Computed values

low-density amorphous InGaZnO4 (5.24 g/cm³), O atom (of a hydroxyl; neighbours Ga at 1.88 Å (which has 4 O), Zn at 1.93 Å (4 O); H at 1.005 Å; 1.0 Å from the defect) at interstitial H (charge +1; as a hydroxyl; nearest metals Ga at 2.5 Å, Zn at 2.5 Å, Zn at 2.9 Å, In at 3.1 Å and In at 3.4 Å); LAK on r²SCAN geometries (remark: such values missed their lab check; a learned potential made the glass); quadrupole coupling C_Q of ¹⁷O 6.56 MHz; field-gradient asymmetry η 0.50